DFT results

When the reaction Si-O + HBr → Si-Br + H-O of one molecule with one Si-O bond in amorphous Si4O5N2 network (one 1.64 Å bond screened for low saddle-point and product energies, nearest neighbours 3 O plus 1 N for the attacked Si and 2 Si for the leaving O, whose bond angle is 94°) is calculated with r2SCAN+rVV10 (remark: a learned potential made the glass), the zero-point vibrational energy correction for the pre-reactive complex with respect to the separated molecule and glass is 0.05 eV and the zero-point vibrational energy correction to the reaction energy (isolated molecule and bare glass as reactants) is 0.15 eV.